Calculated properties

| compound | symmetry | case | method | remark | nearest-neighbor Si-Y distance (charge state -4) [Å] | displacement of Si from the lattice site in charge state -4 [Å] |
|---|---|---|---|---|---|---|
| rhombohedral YOF | #166 | silicon dopant on an oxygen site | DFT (r2SCAN) | this charge state isn't settled | 2.53 | 0.64 |